First-principles data

Compound & Space group & Case & Functional & Remark & Result \\
\hline
CaF2 & Fm-3m & Er on Ca's site & DD-RSH-CAM & a lower state may be missing; this method missed its lab check on levels & zero-phonon transition energy for hole capture by the q = 0 defect 11.88 eV; relaxation energy for hole capture in charge state 0 1.96 eV; average phonon energy for hole capture in charge state 0 46 meV; lower limit of the Huang-Rhys parameter for hole capture at q = 0 42.5; classical barrier for nonradiative hole capture in charge state 0 12.54 eV; luminescence band maximum for radiative capture of a hole by the defect with charge 0 9.91 eV \\
the gas-phase dissociative ionization e⁻ + SiF(NMe2)3 → SiF(NMe2)2 + NMe2⁺ (rearranged) + 2 e⁻ & - & - & ωB97M-V//ωB97X-D3(BJ) & not checked against measurements & thermodynamic threshold (T = 0 K) 10.18 eV \\
Si(100)-(2×1) with every dimer capped by one NH₂ and one H, the NH₂ groups aligned on one side of the row & - & surface N atom (bonded to 2 H and Si, and to Si of the adsorbate; donating an H bond to N; 0.1 Å below the adsorbate-free surface's top heavy atom) beside intact adsorbed SiH2I2, adsorbed at a surface density of 0.85 × 10¹⁴ per cm² & HSE06 ΔSCF on r²SCAN+rVV10 geometries & its lab check passed, but had no case like this; at best metastable, as a reacted form is lower & BE(N 1s) relative to E_vac of the surface prior to adsorption (single-line experimental calibration) 403.30 eV \\
hydroxylated (101) face of α-cristobalite SiO₂ with 4.9 OH nm⁻² present as single silanols & - & band of the symmetric C-H stretch of CH2 bonded to C and O (the lower in wavenumber of 2 such; one mode per cell) at the reacting site after the step O-HfCl3* + glycol → O-HfCl2(OCH2CH2OH)* + HCl (earlier: HfCl4 binds at O-H and loses Cl as HCl), 1.6 nm² surface cell & DFT-PBEsol & not checked against measurements; another conformer than in r2SCAN+rVV10; the product may have lower forms & I_IR per cell (E ⊥ surface) 15 km/mol \\
gaseous Ru(OOH)Cl3 & - & - & ωB97M-V//ωB97X-D3(BJ) & - & ground-state spin degeneracy 2S+1 1 \\
gas-phase dissociation CoCp(PF3) → Co(PF3) + Cp & - & - & r²SCAN-D4//ωB97X-D3(BJ) & not checked against measurements & bond dissociation energy (BDE) at 0 K 4.07 eV \\
indium substituting for hafnium near the interface of amorphous HfO₂ on amorphous In₃GaZn₂O₈ & - & at a depth of 5.6 Å in amorphous HfO₂ from interface 2, 6-fold coordinated by O & DFT-HSE06 & one site in one model; involves a charge at which the stack's own anions bond to each other; this method missed its lab check; includes rebonding & total mass-weighted displacement, +1/-1 10.1 amu^½ Å \\
amorphous indium gallium zinc oxide with an atomic ratio of In:Ga:Zn = 2:3:1 & - & Ga atom (with a share of the trapped electrons; neighbours O at 1.86, 1.92, 2.01 and 2.35 Å; nearest metal In at 2.76 Å; 3.54 Å from the defect) at an O vacancy holding one H (charge -1; as H on metal; the missing O was bonded to 2 In, 1 Ga and 1 Zn; nearest metals In at 2.1 Å, Zn at 2.1 Å, Ga at 2.3 Å, In at 2.9 Å and Ga at 3.4 Å) & DFT-r2SCAN & such values missed their lab check; a learned potential made the glass; it may ionize in a larger cell; metals trap two of the electrons, and in HSE06 such forms are almost never as stable as charge +1 & C_Q(⁷¹Ga) -9.4 MHz; electric-field-gradient (EFG) asymmetry η 0.58 \\
homogeneous gas-phase silylation step MoO₂I₂ + Si₂Cl₆ → MoO₂(SiCl₃)I + SiCl₃I & - & - & PBE0-D3(BJ)//ωB97X-D3(BJ) & not checked against measurements; a lower saddle may exist & 298 K activation enthalpy for the singlet channel measured from the separated-reactant asymptote 217.9 kJ/mol \\
SiON wet-etch step in which H₂PO₄⁻ cleaves the Si-O bond of the model cluster Si(NH₂)(OH)₂-OSiH₃ in water & - & 1 M etchant, 3 more waters treated explicitly, associative channel, distinct from the lowest-lying path found & ωB97M-V/SMD//B3LYP-D4 & this method missed its lab check & activation free energy at 25 °C (largest rise from the reactants or any earlier minimum) 83.7 kJ/mol \\
a-InZnO (In:Zn = 2:1) & - & O atom (neighbours Zn at 2.17 Å (which has 5 O), In at 2.27 Å (5 O), In at 2.28 Å (5 O), In at 2.30 Å (5 O), In at 2.31 Å (6 O); 2.33 Å from the defect) at an O vacancy (charge 0; the missing O was bonded to 3 In; nearest metals In at 1.7 Å, In at 2.3 Å, In at 2.5 Å, In at 3.0 Å and In at 3.2 Å), broadening = 1 eV, energy calibrated to expt. ZnO peak & r²SCAN with a full core hole & such values missed their lab check; a learned potential made the glass; the structure isn't a minimum in HSE06 & O K-edge onset energy (σ = 0.25 Mb) 531.41 eV; centre of gravity of the oxygen K-edge X-ray absorption spectrum over 528–548 eV 537.96 eV; position of the 1st of 2 absorption peaks at the O K edge 533.5 eV; position of the 2nd of 2 oxygen K-edge absorption peaks 541.7 eV \\
TiSi2 & Cmcm & Ta migration by the vacancy mechanism, on Ti's site, paired with a vacancy of Ti, axes a < c < b & DFT-r2SCAN & - & Bader atomic charge of tantalum in the transition-state configuration 0.98 e; μ(Ta) at the transition state 0 μB; transition-state relaxation volume 12.6 Å3; shortest Ta-Si interatomic distance at the saddle point 2.59 angstrom; shortest Ta-Ti interatomic distance at the saddle point 3.36 angstrom \\
GaAs(100)-(2×2), ending in As-S pairs & - & recoil ejection of As from the surface, kick along the outward normal to the As atom, which has 2 As-Ga and 1 As-S bonds to the surface and is outermost, 1.28 nm² cell at 0 K & r²SCAN molecular dynamics & not checked against measurements & critical recoil energy 6.57 eV; threshold recoil energy divided by the unrelaxed removal energy 1.29 \\
monoclinic HfO₂ & - & Nb–Si defect pair (Nb_Hf–Si_Hf), overall spin moment 1 μB when the defect charge is 0, 2 μB when it is -1, metastable arrangement when it is -1 & HISS & the host also self-traps holes; such values missed their lab check & vertical photoluminescence energy for hole capture at charge -1 4.55 eV; optical ionization energy (vertical) for hole detrapping from charge 0 6.53 eV \\
periclase (MgO) & - & Ga–Li defect pair (Ga_Mg–Li_Mg), charge 0, atom: Ga with 6 O at 1.99 to 2.08 Å, part of the defect & PBEsol ΔSCF on r²SCAN geometries & such values missed their lab check, which had only other elements & Ga 2p core-level binding energy shift relative to substitutional Ga on the Mg site in charge state +1 -0.43 eV \\
the reaction SiH3Cl* → SiH2Cl* + H* on Si-terminated tetragonal WSi2(112) precovered with 12.9 O per nm² & - & 1.24 nm² cell & optB88-vdW//rev-vdW-DF2 & not checked against measurements; the surface itself rearranges; it may split as it lands; may include a further rebuilding of the surface & energy of reaction with all species adsorbed separately -0.11 eV \\
p(2×2) asymmetric-dimer reconstruction of clean Ge(100) & - & intact adsorbed MgCp2, adsorbed at a surface density of 0.78 × 10¹⁴ per cm² & r²SCAN on r²SCAN+rVV10 geometries & partly dissociated, with a bond stretched by over 18% & ΔE_vac relative to the adsorbate-free surface -0.49 eV \\
an extra Ag atom in amorphous SiO2 of ordinary density, built by bond switching & - & charge +2, mean over cells' lowest sites & DFT-r2SCAN & the glass is a bond-switching model & net Bader charge of Ag 0.98 e; total magnetisation 1 μB \\
unpassivated (101̄0) face of wurtzite ZnO & - & ordered monolayer of the sulfonic acid C18H38O3S (R-SO3H → RSO3* + H*, R = octadecyl, H* on a surface anion), grafting density 3.98 molecules/nm², 2 per simulation cell & BEEF-vdW on rev-vdW-DF2 geometries & not checked against measurements & reaction energy per molecule relative to the uncoated surface and gas-phase molecules (negative = favorable) -3.60 eV \\
Nb-site In in amorphous Ni₆₀Nb₄₀ & - & avg. over sites & DFT-r2SCAN & not checked against measurements; a learned potential made the glass; only 2 sites gave a value & E_f of the substitutional defect relative to bulk In and bulk Nb 0.16 eV \\
gaseous VO(SiCl3)Cl2 & - & - & ωB97X-D3(BJ) & a species has a lower, rearranged form & dipole moment μ 0.68 D \\
reaction Ni(CH2CHCH2)(Cp)* → Ni(CH2CHCH2)* + (Cp)* on Si-terminated NiSi2(111) precovered with 5.2 H per nm² & - & supercell area of 1.15 nm² & harmonic transition-state theory on optB88-vdW//rev-vdW-DF2 & the same calculation in rev-vdW-DF2 missed its lab check on clean surfaces' barriers; DFT didn't follow the whole path; may be too fast, as any rise to the separated fragments isn't counted & log₁₀ of the forward rate constant k_f (s⁻¹) at 200 °C 8.7; log₁₀ of the forward rate constant k_f (s⁻¹) at 300 °C 9.6; log₁₀ of the forward rate constant k_f (s⁻¹) at 400 °C 10.2; base-10 logarithm of the reaction probability per incident gas molecule at 300 °C, if not blocked by the layer 0.0 \\
rutile TiO₂ & - & Sr-on-Ti substitution (Sr_Ti) & DFT-HSE06 & the host's gap is unsure & (0/−2) charge transition level above the VBM 1.04 eV; (0/−2) charge transition level below the CBM 2.37 eV \\
amorphous Al2O3 between TiN(001) electrodes with 5.2 more O per nm² & - & added Al atom (bonded to 6 O at 1.89 to 2.11 Å; 2.1 Å into the amorphous Al2O3 from the electrode's outer plane) at Al on N's site (2.1 Å into the amorphous Al2O3 from the electrode's outer plane) in a stack & r²SCAN ΔSCF & atoms' shifts narrowly missed their lab check; one small model of the interface; the stack has a lower, rebuilt form; includes a wider rearrangement of the stack; atoms move off their sites; the oxide's binding energies are probably too high & Al 2p BE (vs. E_F, calibrated to one measured line) 75.55 eV \\